Computed values

| Crystal | System | Theory | Total spin population on the Ge atoms [electrons] | Total spin population on the Si atoms [electrons] | Total spin population on the Ta atoms [electrons] |
|---|---|---|---|---|---|
| zinc-blende SiGe | Ta at the Si position (TaSi), an ordered alloy, charge 0, spin 1/2, about D2d symmetry | PBEsol on HSE06 geometries | 0.20 | 0.15 | 0.65 |